Computed values

- K3SiTe3 (C2/m, #12): DFT-r2SCAN heat of formation -1.0 eV per atom
- In2Ag2Te3S (C2, #5): DFT-r2SCAN magnetic moment 0.0 μB per atom
- GaFeRh2 (I4/mmm, #139): DFT-r2SCAN mass density 10.25 g/cm3, decomposition energy ΔEd (compound minus competing phases) -30 meV atom⁻¹, cohesive energy per atom 5.15 eV per atom, DOS at the Fermi level 0.49 per eV per atom
- Al2SrO4 (P2_1, #4), (011) surface plane: DFT-r2SCAN γ_surf 1.5 J m-2
- In2ZnTe4 (I-4, #82): r²SCAN+rVV10 mass density 5.72 g/cm3, decomposition energy ΔEd (compound minus competing phases) -17 meV atom⁻¹, cohesive energy per atom 2.90 eV per atom [experimental value: density = 5.83 g/cm³ (defect chalcopyrite)]
- MgSiO3 ilmenite, (10-10) surface plane: DFT-r2SCAN γ_surf 1.4 J m-2
- TiMg3BaN4 (Cm, #8): DFT-r2SCAN heat of formation -1.2 eV per atom
- TiVN (Pmn21): DFT-r2SCAN volume 11 Å^3/atom
- Ag3SbO4 (P4_122, #91): r²SCAN+rVV10 heat of formation -0.8 eV per atom
- MoTaB2 (Amm2, #38): DFT-r2SCAN shear modulus μ 210 GPa, modulus of elasticity 514 GPa
- calcite-type FeBO3: DFT-r2SCAN highest magnetic moment on any atom 3.94 Bohr magnetons, saturation magnetisation μ_0M_s 0.00 T, energy by which FM order is favored over the best competing order -165 meV per magnetic atom [experimental value: ordered moment = 4.7 μB (for Fe, 77 K), saturation magnetisation = 0.0115 T (300 K, weak net magnetisation of antiferromagnet)]
- AgBaP (P6_3/mmc, #194), (10-13) surface plane: DFT-r2SCAN γ_surf 0.7 J m-2